Within harmonic transition-state theory on r2SCAN+rVV10//rev-vdW-DF2, dissociation of adsorbed (CH3)3CN into CH3C(CH2)(CH3)N* and H* on Si-terminated t-MoSi2(112) (tetragonal) (remark: the same calculation in rev-vdW-DF2 missed its lab check on barriers; the surface itself rearranges) is found to have a common logarithm of the rate constant of the back reaction in s⁻¹ per site, at 300 °C and unit coverages of -6.5.
Within harmonic transition-state theory on optB88-vdW//rev-vdW-DF2, the decomposition of adsorbed IrO(hfac) to adsorbed IrO and adsorbed hfac on Ir(211) (hfac: hexafluoroacetylacetonate) (remark: the same calculation in rev-vdW-DF2 missed its lab check on barriers; the saddle is mainly another motion than the bond's breaking) is found to have a log10(k1/s⁻¹), forward step, T = 200 °C of 7.3, a log10(k1/s⁻¹), forward step, T = 300 °C of 8.3, a log10(k1/s⁻¹), forward step, T = 400 °C of 9.0 and a common logarithm of the rate constant of the back reaction in s⁻¹ per site, at 300 °C and unit coverages of 2.6.
A Cd_Cu center in cuprite (red copper oxide) was studied in HSE06 (remark: this method missed its lab check on levels), where its zero-phonon line (ZPL) for hole capture at q = 0 equals 1.28 eV, its reorganization energy for hole capture by the q = 0 defect equals 0.30 eV, its ⟨ħω⟩ (h⁺ capture, initial q = 0) equals 38 meV, its classical nonradiative hole-trapping barrier (defect charge 0 before capture) equals 0.79 eV, its luminescence peak if a centre of charge 0 captures a hole radiatively equals 0.98 eV and its full width at half maximum of the emission band at 300 K for hole capture at charge 0 equals 0.32 eV.
Within LAK + Boltzmann transport with a constant mean free path, tetragonal tantalum ruthenium boride Ta3Ru5B2 (No. 127) (r2SCAN-relaxed structure) (remark: the same calculation in r2SCAN missed its lab check; so anisotropic that a polycrystal's value can lie far from the mean) is found to have a weak-field ordinary Hall coefficient at 295 K with the magnetic field along the a axis of -7.50 ×10⁻¹⁰ m³/C, a weak-field ordinary Hall constant at 295 K for a c-axis field (positive if hole-like) of 88.1 ×10⁻¹⁰ m³/C and an ordinary Hall coefficient R0 in the weak-field limit at 295 K, averaged over directions (negative for electron-like carriers) of 24.4 ×10⁻¹⁰ m³/C.
Within RPBE//r2SCAN+rVV10, the removal of one surface atom as Cu(g) on initially bare Cu(111), after adsorbing 6.1 I per nm² (0.66 nm² cell) (remark: not checked against measurements; an upper bound) is found to have a removal energy at the easiest site found, with any ligands taken from the surface of 3.38 eV.
Within ωB97X-D3(BJ), gaseous SnS2 (name: tin disulfide) is found to have a distance from central Sn to ligand S of 2.160 Å and an angle subtended at Sn by two S atoms of 180 °.
Within r2SCAN, Mo interstitial migration in cubic titanium(III) nitride (No. 225) (remark: not checked against measurements) is found to have a barrier to long-range 3D migration of 1.26 eV and a transition-state solution energy of Mo, highest saddle, vs. elemental bulk Mo of 12.00 eV.
Within scalar-relativistic r2SCAN, an isolated pair of neutral Y and Cs atoms (lowest electronic state found, positive if the Cs end is positive) is found to have a dipole moment at a separation of 2.4 Å of 3.81 D, a dipole moment at a separation of 2.6 Å of 4.94 D, a dipole moment at a separation of 2.8 Å of 5.68 D, a dipole moment at a separation of 3 Å of 6.15 D and a dipole moment at a separation of 3.25 Å of 6.64 D.
Within rev-vdW-DF2, Cp adsorbed on Al-terminated Al3Ta(110) (remark: this method missed its lab check) is found to have an E_form using CH4 gas and H2 gas as references of 4.91 eV.
A Be_Hf center in m-hafnium(IV) oxide (spin state with total moment 0 μB for defect charge 0 and 1 μB for defect charge -1, metastable form of the defect at charge 0) was studied in r2SCAN (remark: it has rearranged away from the named sites; the same atoms are lower as another defect; one charge is never the lowest (negative U); one vibration describes it poorly; such values missed their lab check), where its effective phonon energy ħΩ in charge state 0, along the 0/-1 configuration coordinate equals 43 meV and its effective phonon energy ħΩ in charge state -1, along the 0/-1 configuration coordinate equals 28 meV.
Randomly placed interstitial O atoms in RuAl (Pm-3m) (11.8 per 100 lattice sites) was studied in PBEsol, where its root mean square deviation (RMSD) of atomic positions from the lattice sites equals 0.19 Å, its largest principal strain against the perfect crystal at equal volume (in any cell, uncertain by up to 2 points) equals 1.0 %, its average interstitial–Al coordination number equals 2 and its average interstitial–Ru coordination number equals 3.
Within r2SCAN on r2SCAN+rVV10 geometries, the reaction Si-N + H2O → Si-OH + H-N of one molecule with one Si-N bond in silicon-rich amorphous SiN:H network in which H makes up 13% of the atoms (Si52N56H16 cell) (at one 1.75 Å bond picked for a low transition state, with the attacked Si bonded to 3 N and 1 Si, and the leaving N to 1 H and 2 Si at angles of 109° and 123° to the bond) (remark: barely checked against measurements; the glass is a bond-switching model; probably about 0.2 eV too low, to judge by coupled cluster on molecules; the attacked bond doesn't fully break) is found to have an energy of the transition state with respect to the separated reactants (free molecule and glass) of 0.20 eV and an activation barrier ΔE‡ referenced to the molecule's most stable precursor state at the bond of 0.55 eV.
Within r2SCAN, the 13 O atoms (those within 4 Å of the defect) at interstitial H (charge -1; as H on metal; nearest metals In at 1.9 Å, In at 1.9 Å, Ga at 2.7 Å, Ga at 2.8 Å and Ga at 3.3 Å) in amorphous ternary oxide containing indium and gallium in a mole ratio of 1 to 2 (remark: not checked against measurements; a learned potential made the glass; usually not the lowest form at this charge; without the cell's charged background, about 0.2 eV higher per unit of positive charge) is found to have an average O 1s XPS binding-energy shift (initial-state approximation, referenced to the same atoms without the defect) of 0.03 eV.
the aqueous cleavage of the Si-N bond of Si(OH)3-N(SiH3)2 (a cluster model of silicon nitride) by water (helped by NH4⁺) (3 further explicit waters, etchant at 1 mol/L, associative path) was studied in PBE0-D3(BJ)/SMD//B3LYP-D4 (remark: this method missed its lab check), where its complexation free energy at 25 °C (reactant complex minus separated reactants) equals 15.0 kJ/mol, its Gibbs free energy of the first transition state (Si-O bond formation and H transfer) relative to the separated reactants at 25 °C equals 97.0 kJ/mol, its Gibbs free energy of the intermediate (adduct) relative to the separated reactants at 25 °C equals 93.3 kJ/mol and its product-complex free energy at 25 °C, referenced to the free reactants equals -3.5 kJ/mol.
Within r2SCAN, a Zn atom (bonded to 4 O; 3.76 Å from the defect) at an O vacancy (charge 0; the missing O was bonded to 1 Ga and 2 Zn; nearest metals Ga at 1.4 Å, Zn at 1.6 Å, Zn at 2.2 Å, Ga at 3.1 Å and Ga at 3.5 Å) in amorphous ternary oxide containing gallium and zinc in a mole ratio of 1 to 1 (remark: such values missed their lab check; a learned potential made the glass) is found to have a ⁶⁷Zn C_Q of 23.7 MHz and an asymmetry parameter η of the electric field gradient tensor of 0.46.
The reaction F* + H* → HF(g) (recombinative desorption) at an atom of a step's edge and the lower terrace's nearest (C-F and Si-H) on otherwise H-terminated 4H-SiC(0001) with bilayer steps (cell cross-section 2.62 nm² parallel to the surface) was studied in RPBE//r2SCAN+rVV10 (remark: not checked against measurements), where its energy change of reaction, final state = separated products equals 1.64 eV, its energy of reaction to the adsorbed products (desorption not included) equals 1.59 eV and its desorption energy of the gaseous product equals 0.05 eV.
Within r2SCAN, an O atom (bonded to 2 In and 2 Ga; 3.58 Å from the defect) at an O vacancy holding two H (charge +2; as one H on metal and a hydroxyl; the missing O was bonded to 1 In and 2 Ga; nearest metals Ga at 1.6 Å, Ga at 2.0 Å, In at 2.6 Å, Ga at 3.2 Å and Ga at 3.3 Å) in amorphous indium gallium zinc oxide with an atomic ratio of In:Ga:Zn = 1:4:1 (remark: such values missed their lab check; a learned potential made the glass) is found to have a nuclear quadrupole coupling constant C_Q of ¹⁷O of 1.62 MHz and an asymmetry parameter η of the electric field gradient tensor of 0.82.
Vacancy-mediated migration of Ni in trigonal tantalum heminitride (No. 162) (substitutional on the Ta site, paired with V_Ta) was studied in RPBE on r2SCAN geometries (remark: not checked against measurements), where its solute–vacancy binding energy (positive = attractive) equals 0.28 eV.
SiBr2I2 adsorbed on the Si-terminated TaSi2(10-12) surface was studied in rev-vdW-DF2 (remark: this method missed its lab check), where its adsorption energy (negative values indicate binding) equals -0.67 eV and its reaction energy of formation from gaseous HBr, SiH4, HI and H2 equals -3.49 eV.
Within r2SCAN+rVV10, wurtzite AlN doped with Hf (6.25% of cation sites), charge-compensated by cation vacancies (2.08% of cation sites) (fully relaxed, single Al44Hf3N48 SQS, single domain) is found to have an e33 (clamped-ion) of -0.45 C/m2, an e33^int of 2.16 C/m2 and a clamped-ion component C33 of the elastic tensor of 455 GPa.
A Ga atom (bonded to 6 O; to 5 O without the defect; 3.75 Å from the defect) at an O vacancy holding one H (charge -1; as H on metal; the missing O was bonded to 3 Ga; nearest metals Ga at 1.7 Å, Ga at 1.9 Å, Ga at 2.2 Å, Ga at 2.7 Å and Ga at 3.2 Å) in amorphous Ga2O3 was studied in r2SCAN (remark: such values missed their lab check; a learned potential made the glass; metals trap two of the electrons, and in HSE06 such forms are almost never as stable as charge +1), where its C_Q(⁷¹Ga) equals 22.5 MHz and its asymmetry parameter η of the electric field gradient tensor equals 0.13.
A Cu_C center in cubic diamond (carbon) (charge state 0, 3 unpaired spins) was studied in r2SCAN, where its d_Cu–C (4 nearest C) equals 1.79 Å and its Cu–C stretching force constant for the 4 nearest C neighbors equals 19.8 eV/Å².
the reaction Ni(CH2CHCH2)Cp(g) + 6 SiH2Cl2(g) → NiSi2(s) + CpH(g) + 4 SiHCl3(g) + CH3CHCH2(g) + 3 H2(g) was studied in rev-vdW-DF2 (remark: this method missed its lab check, putting depositions too far uphill), where its reaction energy without zero-point or thermal corrections equals -2.55 eV, its ΔG at 200 °C with each gas at 1 bar equals -3.41 eV, its ΔG at 300 °C with each gas at 1 bar equals -3.59 eV and its ΔG at 400 °C with each gas at 1 bar equals -3.78 eV.
Within r2SCAN, an O atom (bonded to 2 Ga and 1 Zn; 3.16 Å from the defect) at an O vacancy (charge +2; the missing O was bonded to 1 In, 2 Ga and 1 Zn; nearest metals In at 2.2 Å, Zn at 2.4 Å, Ga at 2.5 Å, Ga at 2.8 Å and In at 3.1 Å) in melt-quenched amorphous InGaZnO4 (quench rate 3 K/ps) (remark: not checked against measurements; a learned potential made the glass; without the cell's charged background, about 0.2 eV higher per unit of positive charge; with the core hole its sign may differ) is found to have an initial-state O 1s core-level shift (CLS) from the mean O binding energy in the defect-free film of 0.35 eV and an initial-state O 1s core-level binding energy shift relative to the same atom in the defect-free structure of 0.17 eV.
Within r2SCAN+rVV10, single Mo adatom on a free-standing pristine 1T-PtS2 monolayer (adsorption site, 48-atom periodic sheet) is found to have a HOMO energy relative to the vacuum level on the atom's side of -5.15 eV and an E_LUMO − E_vac (atom side) of -4.73 eV.
The reaction Ru(tmm)(CO)3 → Ru(tmm)(CO)2* + CO (Ru(tmm)(CO)3 = tricarbonyl(trimethylenemethane)ruthenium) at a full inhibitor layer of ethanol (bound by EtOH + OH* → C2H5O* + H2O; 4.7 per nm²), less one molecule per cell, on amorphous Ta2O5 with 4.7 OH per nm² (1.27 nm² cell) was studied in r2SCAN+rVV10 (remark: not checked against measurements; one patch of a glass that a learned potential made; the slab has a lower form), where its ΔEr for forming the adsorbed products from the non-interacting reactants equals 1.21 eV and its ΔE, separated reactants → separated products equals 1.34 eV.
Within RPA@PBEsol//r2SCAN+rVV10, AlMe2Cl adsorbed on hydroxylated bixbyite Y2O3(111), with 3.1 bridging OH per nm² (not dissociated, surface concentration 0.52E14 cm-2) (remark: not checked against measurements; counts from the monomer, though the vapour can be largely dimers) is found to have an E_ads (negative for stable adsorption) of -3.09 eV.
the gas-phase dissociative ionization e⁻ + CuCl(C2Me2) → Cu(C2Me2)⁺ + Cl + 2 e⁻ (C2Me2: 2-butyne) was studied in r2SCAN-D4//ωB97X-D3(BJ) (remark: not checked against measurements), where its thermochemical threshold Eth(0 K) equals 11.05 eV.
Ni2Si (Pnma) (0.2 at.% excess Si) was studied in PBEsol + dilute-defect thermodynamics (remark: the same calculation in r2SCAN missed its lab check on diffusion in compounds), where its apparent activation energy for diffusion parallel to c by the Ni vacancy mechanism at 300 °C, formation and migration energies combined equals 1.25 eV, its apparent c-axis diffusion activation energy at 300 °C, Si antisite–vacancy complex mechanism, formation plus migration equals 1.37 eV, its Q_eff (Ni interstitial, ∥ c, 300 °C), formation plus migration equals 4.47 eV and its Q_eff (Si interstitial, ∥ c, 300 °C), formation plus migration equals 3.59 eV.
Within PBEsol, a Si_Pt center in cubic platinum (No. 225) (remark: this method missed its lab check) is found to have a formation energy change ΔE_form for a -1.5% hydrostatic change in cell volume of -71 meV, a formation energy change ΔE_form for a +1.5% hydrostatic change in cell volume of 64 meV, a strain-induced change in formation energy, (111) biaxial strain of -2% of -90 meV, a strain-induced change in formation energy, (111) biaxial strain of +2% of 47 meV, a change in defect formation energy at -1% strain under uniaxial stress along [100] of -14 meV and a change in defect formation energy at +1% strain under uniaxial stress along [100] of 0 meV.
Within r2SCAN, an O atom (bonded to 4 In; to 3 In without the defect; 2.98 Å from the defect) at an O vacancy holding one H (charge +1; as H on metal; the missing O was bonded to 1 In and 2 Ga; nearest metals Ga at 1.7 Å, In at 2.2 Å, Ga at 2.8 Å, In at 3.4 Å and Ga at 3.6 Å) in amorphous ternary oxide containing indium and gallium in a mole ratio of 1 to 1 (remark: such values missed their lab check; a learned potential made the glass; includes a lasting rearrangement of the glass) is found to have a nuclear quadrupole coupling constant C_Q of ¹⁷O of -3.65 MHz and an asymmetry parameter η of the electric field gradient tensor of 0.71.
An In atom (bonded to 5 O; 3.99 Å from the defect) (the higher in coupling of 2 such) at an O vacancy (charge +2; the missing O was bonded to 2 In, 1 Ga and 1 Zn; nearest metals Ga at 2.1 Å, In at 2.3 Å, Zn at 2.5 Å, In at 2.7 Å and Ga at 3.6 Å) in amorphous indium gallium zinc oxide with an atomic ratio of In:Ga:Zn = 1:3:2 was studied in HSE06 on r2SCAN geometries (remark: such values missed their lab check, which had only other elements; a learned potential made the glass; includes a lasting rearrangement of the glass), where its quadrupole coupling constant C_Q of ¹¹⁵In equals 367 MHz.